At the DFT-r2SCAN level, the (103) face of AsCeCuH (#129) shows a surface energy of 1.1 J/m2.
At the r²SCAN+rVV10 level, ErAgTe2 (P-421m) shows a formation energy of -1.1 eV/atom.
According to G0W0 from r²SCAN, B₃Ba₄DyO₁₀ (#8) (atoms: as cut) (remark: 4f levels left out) has a calculated band gap by G0W0 of 6.37 eV.
At the DFT-r2SCAN level, CSSc₂ (#166) shows a formation energy of -1.5 eV/atom.
At the DFT-r2SCAN level, Mo₈O₃₂TiZr₃ (#5) (gap: own, wavelength: 589, thickness: 500) shows a calculated height of the onset of absorption above the band gap of 0.16 eV, a calculated Kane energy of the transition across the least direct gap of 0.00 eV, a refractive index at 589 nm of 2.33 and a birefringence at 589 nm of 0.212.
According to DFT-r2SCAN, Fe3NiAs8 (P2/m) has a formation energy of -0.2 eV/atom.
At the DFT-r2SCAN level, Cd₃SiY₂ (#26) shows a density of 6.50 g/cm³, an energy above competing phases of 86 meV/atom, a cohesive energy of 3.12 eV/atom and a states at Fermi level of 0.18 per eV per atom.
According to r²SCAN+rVV10, WTeO6 (P21/c) has a density of 7.03 g/cm³, an energy above competing phases of 23 meV/atom and a cohesive energy of 5.13 eV/atom.
At the r²SCAN+rVV10 level, IO₃SeTb (#62) shows a volume of 20 Å³/atom.
According to a hydrogen-like model (on r²SCAN's band mass), an interstitial Li atom in AlGa₃O₆ (#2) (remark: a hydrogen-like estimate) has a defect's donor level, below the conduction-band bottom of 0.04 eV and a defect's deepest level, from the nearer band edge of 0.04 eV.
At the r²SCAN+rVV10 level, InTi₂Zn₂ (#83) shows a bulk modulus of 104 GPa.
At the DFT-r2SCAN level, AgGaSeS (Cc) shows an electronic permittivity by r2SCAN of 6.88.
At the DFT-r2SCAN level, the (001) face of Nb₄Ru (#12) shows a work function of 3.6 eV.
At the DFT-r2SCAN level, MnZn₅ (#189) shows a density of 7.45 g/cm³, an energy above competing phases of 31 meV/atom, a cohesive energy of 1.80 eV/atom and a states at Fermi level of 0.26 per eV per atom.
According to r²SCAN+rVV10, Ag₁₆Hg₇NiS₂₄Se₈Sn₈ (#8) has a net magnetic moment of 0.0 μB/atom.
According to DFT-HSE06, Ba₂CdSe₃ (#62) has a calculated least direct gap of 2.59 eV.